Simulation summary

When Pb2ClF5 (space group I4mm) is calculated with hybrid DFT (HSE06) (remark: doubtful: the cell and its end members may not have kept one structure), the energy relative to the composition-weighted average of PbF3 and PbCl3 in their Fm-3m forms is -2.164 meV/atom.